First-principles data

Calculations on CsNaWS4 (P21/m) with r²SCAN+rVV10 yield an energy above hull of 4 meV/atom, a cohesive energy of 4.32 eV/atom, a density of 3.87 g/cm³ and a formation energy with spin-orbit coupling of -1.083 eV/atom.
With r²SCAN + SOC, we obtain for PtAu2F6 (P21/c) a r2SCAN gap with the coupling of 0.63 eV.
Calculations on Cs2AgErCl6 (Fm-3m) with r²SCAN+rVV10 yield an electron effective mass of 0.39 electron masses.
With r²SCAN+rVV10, we obtain for C16H18N2O (P-1) a formation energy of -0.1 eV per atom.
Calculations on Ca4AgAu3 (Pmm2) with r2SCAN meta-GGA yield a wavelength (dip in reflectance) of 520 nm and a reflectance (dip in reflectance) of 46 %.
Calculations on Hf2Pd2InSb (I-42d) with r2SCAN meta-GGA yield an energy above hull of 0.0 meV/atom, a cohesive energy of 5.05 eV/atom, a density of 10.57 g/cm³ and a formation energy with spin-orbit coupling of -0.733 eV/atom.
With r2SCAN meta-GGA, we obtain for La8Co2N (C2/m) (remark: metallic, and in good metals electrons carry most of the heat) a bulk over shear modulus of 2.17, a longitudinal sound speed of 2.52 km/s, a transverse sound speed of 1.35 km/s, a mean sound speed of 1.50 km/s, a Debye temperature of 145 K and a minimum lattice thermal conductivity of 0.30 W/(m K).
With r²SCAN+rVV10, we obtain for RbPtPaTe3 (Cmcm) a field gradient Vzz (Rb) of -1.04 ×10²¹ V/m², a field gradient's asymmetry (Rb) of 0.91, a quadrupole coupling size (Rb) of 3.37 MHz and a highest NQR line (Rb) of 1.90 MHz.
With HSE06 hybrid DFT, we obtain for SrEuNiWO6 (F-43m) a calculated least direct gap of 1.91 eV and a calculated band gap with spin-orbit coupling of 1.64 eV.
Calculations on La3Zn4Al4 (Immm) with r2SCAN meta-GGA yield a states at the Fermi level per eV per atom of its element (La 5d) of 1.15, a states at the Fermi level per eV per atom of its element (La 4f) of 0.077, a states at the Fermi level per eV per atom of its element (Zn 3d) of 0.016 and a states at the Fermi level per eV per atom of its element (Al 3p) of 0.42.
Calculations on AgZnIn (P4/nmm) with r2SCAN meta-GGA yield an absorption of a small sphere in water (400 to 700 nm) of 6.7 μm²/μm³ and an absorption of a small sphere in water (700 to 1350 nm) of 2.2 μm²/μm³.
With r²SCAN+rVV10, we obtain for Cr2ZrO8 (P-3m1) an electrons per atom (filled shells, Cr 3d) of 3.8, a band centre from the valence band top (filled shells, Cr 3d) of -3.73 eV, an electrons per atom (filled shells, Zr 4d) of 1.6, a band centre from the valence band top (filled shells, Zr 4d) of -3.25 eV, an electrons per atom (filled shells, O 2p) of 4.6 and a band centre from the valence band top (filled shells, O 2p) of -2.16 eV.